Computed values

1. tetragonal Hf₄NbIr₃ (space group I4/mmm): r2SCAN interband contribution to ε2 at 0.5 eV 87, interband contribution to ε2 at 0.75 eV 54, interband contribution to ε2 at 1 eV 49, interband contribution to ε2 at 1.25 eV 38, interband contribution to ε2 at 1.5 eV 28, interband contribution to ε2 at 2 eV 29